optB88-vdW//rev-vdW-DF2 predicts that the H-transfer step from adsorbed HCO to the Ru(10-15) surface, HCO* → CO* + H* (remark: not checked against measurements) has a ΔE of reaction with adsorbates at infinite separation of -0.72 eV.

rev-vdW-DF2//r2SCAN+rVV10 predicts that the reaction Ru(tmm)(CO)3 → Ru(tmm)(CO)3* (between the inhibitors; Ru(tmm)(CO)3 = tricarbonyl(trimethylenemethane)ruthenium) at a full inhibitor layer of bis(dimethylamino)dimethylsilane (bound by SiMe2(NMe2)2 → SiC6H17N2* + ½ H2; 2.0 per nm²) on bare Mo(110) (1.54 nm² cell) (remark: not checked against measurements; the inhibitors move aside, over an unknown barrier) has a ΔEr for forming the adsorbed products from the non-interacting reactants of -3.31 eV.